With HSE06//r2SCAN+rVV10, we obtain for the removal of one surface atom as GaF3(g) on initially clean a-InGaZnO$_4$ after O → 2 F exchange at 6.0 O sites per nm² (1.16 nm² surface cell) (remark: not checked against measurements; an upper bound; one patch of a glass that a learned potential made) a removal energy (at the easiest site found, with any ligands taken from the surface) of 3.56 eV.
Calculations on the removal of one surface atom as MgF2(g) on fluorinated MgO(111) with 13.1 bridging F atoms per nm², in which 1.1 O atoms per nm² are then each replaced by 2 F (0.92 nm² surface cell) with rev-vdW-DF2//r2SCAN+rVV10 (remark: not checked against measurements; a rebuilt layer, which a real surface needn't reach; an upper bound) yield a removal energy (at the easiest site found, with any ligands taken from the surface) of 3.95 eV.
With rev-vdW-DF2//r2SCAN+rVV10, we obtain for the removal of one surface atom as Ru(g) on RuAl(110) surface carrying 23.9 adsorbed oxygen atoms per nm², with no adsorbates beforehand (1.00 nm² surface cell) (remark: not checked against measurements; a rebuilt layer, which a real surface needn't reach; an upper bound; r2SCAN+rVV10's magnetism here may be an artefact) a removal energy (at the easiest site found, with any ligands taken from the surface) of 8.47 eV.
Calculations on the removal of one surface atom as AlCl3(g) on HCl/α-Al$_2$O$_3$(0001) adsorption system (7.3 molecules nm⁻², initially clean surface) (1.37 nm² surface cell) with r2SCAN+rVV10 (remark: not checked against measurements; a rebuilt layer, which a real surface needn't reach; an upper bound) yield a removal energy (at the easiest site found, with any ligands taken from the surface) of 1.18 eV.
With RPBE//r2SCAN+rVV10, we obtain for the removal of one surface atom as RuO3(g) on O-adsorbed Ru(0001) (θ = 15.9 O/nm², initially adsorbate-free surface) (0.76 nm² surface cell) (remark: not checked against measurements; an upper bound) a removal energy (at the easiest site found, with any ligands taken from the surface) of 2.89 eV.
With r2SCAN+rVV10, we obtain for the removal of one surface atom as NiI2(g) on originally adsorbate-free NiSi(010) (space group setting Pnma, shortest cell edge b) after an uptake of 10.6 I atoms/nm² (1.13 nm² surface cell) (remark: not checked against measurements; a rebuilt layer, which a real surface needn't reach; an upper bound; the starting surface has a lower form) a removal energy (at the easiest site found, with any ligands taken from the surface) of 2.57 eV.
Calculations on the removal of one surface atom as SiH2(g) on initially clean Si(100)-p(2×2) with buckled dimers after adsorption of 10.2 H atoms per nm² (1.18 nm² surface cell) with RPBE//r2SCAN+rVV10 (remark: not checked against measurements; a rebuilt layer, which a real surface needn't reach; an upper bound) yield a removal energy (at the easiest site found, with any ligands taken from the surface) of 3.80 eV.
Calculations on the removal of one surface atom as InCl3(g) on initially bare InP(110), after adsorbing 2.0 HCl per nm² (1.47 nm² cell) with RPBE//r2SCAN+rVV10 (remark: not checked against measurements; an upper bound) yield a removal energy (at the easiest site found, with any ligands taken from the surface) of 2.35 eV.
Calculations on the removal of one surface atom as H2O(g) on HF-covered rutile TiO$_2$(110) (1.7 HF/nm², initially bare) (1.15 nm² surface cell) with RPBE//r2SCAN+rVV10 (remark: not checked against measurements; a rebuilt layer, which a real surface needn't reach; an upper bound; sensitive to the slab's thickness) yield a removal energy (at the easiest site found, with any ligands taken from the surface) of 0.47 eV.
Calculations on the removal of one surface atom as Al(g) on O-adsorbed Al(111) (θ = 1.2 O/nm², initially adsorbate-free surface) (0.83 nm² surface cell) with r2SCAN+rVV10 (remark: not checked against measurements; an upper bound) yield a removal energy (at the easiest site found, with any ligands taken from the surface) of 4.80 eV.
Calculations on the removal of one surface atom as H2O(g) on otherwise bare In$_2$O$_3$(111) slab in the bixbyite structure carrying 6.8 adsorbed HBr per nm² (1.78 nm² surface cell) with r2SCAN+rVV10 (remark: not checked against measurements; a rebuilt layer, which a real surface needn't reach; an upper bound) yield a removal energy (at the easiest site found, with any ligands taken from the surface) of 0.56 eV.
Calculations on the removal of one surface atom as AsCl3(g) on GaAs(110) surface carrying 13.3 adsorbed chlorine atoms per nm², with no adsorbates beforehand (1.35 nm² surface cell) with HSE06//r2SCAN+rVV10 (remark: not checked against measurements; a rebuilt layer, which a real surface needn't reach; an upper bound) yield a removal energy (at the easiest site found, with any ligands taken from the surface) of 0.74 eV.
Calculations on the removal of one surface atom as SiCl(g) on Si0.5Ge0.5(100), with OH on each dimer's Si and H on its Ge, on alternate sides of the row, after replacing 2.4 OH per nm² by Cl (1.23 nm² surface cell) with r2SCAN+rVV10 (remark: not checked against measurements; an upper bound; one random arrangement of the alloy) yield a removal energy (at the easiest site found, with any ligands taken from the surface) of 5.75 eV.
Calculations on the removal of one surface atom as H2O(g) on α-quartz SiO$_2$(0001) with an initial geminal silanol density of 9.7 OH nm⁻², following HCl adsorption at 5.6 nm⁻² (1.44 nm² surface cell) with RPBE//r2SCAN+rVV10 (remark: not checked against measurements; an upper bound) yield a removal energy (at the easiest site found, with any ligands taken from the surface) of 0.58 eV.
Calculations on the removal of one surface atom as H2O(g) on amorphous HfO$_2$ surface with an initial OH density of 6.7 nm⁻², after uptake of 0.8 HF nm⁻² (1.20 nm² surface cell) with HSE06//r2SCAN+rVV10 (remark: not checked against measurements; a rebuilt layer, which a real surface needn't reach; an upper bound; one patch of a glass that a learned potential made) yield a removal energy (at the easiest site found, with any ligands taken from the surface) of 0.65 eV.
With RPBE//r2SCAN+rVV10, we obtain for the removal of one surface atom as TiCl4(g) on initially bare TiN(100), after adsorbing 16.8 Cl per nm² (0.71 nm² cell) (remark: not checked against measurements; a rebuilt layer, which a real surface needn't reach; an upper bound; the slab may be too thin) a removal energy (at the easiest site found, with any ligands taken from the surface) of -1.48 eV.
Calculations on the removal of one surface atom as NH3(g) on HF-covered GaN(10$\bar{1}$0) (6.1 HF/nm², initially bare) (0.99 nm² surface cell) with rev-vdW-DF2//r2SCAN+rVV10 (remark: not checked against measurements; an upper bound) yield a removal energy (at the easiest site found, with any ligands taken from the surface) of 5.38 eV.
Calculations on the removal of one surface atom as Ir(g) on initially bare Ir(111), after adsorbing 1.3 I per nm² (0.76 nm² cell) with rev-vdW-DF2//r2SCAN+rVV10 (remark: not checked against measurements; an upper bound) yield a removal energy (at the easiest site found, with any ligands taken from the surface) of 9.10 eV.
Calculations on the removal of one surface atom as CH4(g) on 4H-SiC(0001), with one H on each top Si atom, after adsorbing 4.1 H per nm² (0.98 nm² surface cell) with HSE06//r2SCAN+rVV10 (remark: not checked against measurements; a rebuilt layer, which a real surface needn't reach; an upper bound; on the hexagonally stacked one of this polytype's two terraces) yield a removal energy (at the easiest site found, with any ligands taken from the surface) of 1.67 eV.
With r2SCAN+rVV10, we obtain for the removal of one surface atom as H2O(g) on HCl/hydroxylated β-Ga$_2$O$_3$(010) (HCl coverage 1.5 nm⁻², initial terminal OH 5.8 nm⁻², initial bridging OH 5.8 nm⁻²) (1.37 nm² surface cell) (remark: not checked against measurements; an upper bound) a removal energy (at the easiest site found, with any ligands taken from the surface) of 1.12 eV.
Calculations on the removal of one surface atom as CuCl(g) on Cl-adsorbed Cu(110) (θ = 1.4 Cl/nm², initially adsorbate-free surface) (0.72 nm² surface cell) with RPBE//r2SCAN+rVV10 (remark: not checked against measurements; an upper bound) yield a removal energy (at the easiest site found, with any ligands taken from the surface) of 2.85 eV.
Calculations on the removal of one surface atom as GeO(g) on initially bare Ge(100), with buckled dimers (p(2×2)), after adsorbing 1.6 O per nm² (1.28 nm² cell) with r2SCAN+rVV10 (remark: not checked against measurements; a rebuilt layer, which a real surface needn't reach; an upper bound) yield a removal energy (at the easiest site found, with any ligands taken from the surface) of 3.66 eV.
Calculations on the removal of one surface atom as SiF4(g) on NH$_2$/NH-terminated a-Si$_3$N$_4$ after NH$_2$ → F exchange at 3.4 sites/nm² (rearranged structure) (1.16 nm² surface cell) with RPBE//r2SCAN+rVV10 (remark: not checked against measurements; an upper bound; one patch of a glass that a learned potential made) yield a removal energy (at the easiest site found, with any ligands taken from the surface) of 9.15 eV.
With RPBE//r2SCAN+rVV10, we obtain for the removal of one surface atom as ZrF4(g) on initially clean m-ZrO$_2$($\bar{1}$11) after O → 2 F exchange at 1.5 O sites per nm² (1.33 nm² surface cell) (remark: not checked against measurements; an upper bound) a removal energy (at the easiest site found, with any ligands taken from the surface) of 4.02 eV.
With RPBE//r2SCAN+rVV10, we obtain for the removal of one surface atom as NH3(g) on HCl-covered AlN(10$\bar{1}$0) (3.2 HCl/nm², initially bare) (0.93 nm² surface cell) (remark: not checked against measurements; an upper bound) a removal energy (at the easiest site found, with any ligands taken from the surface) of 4.83 eV.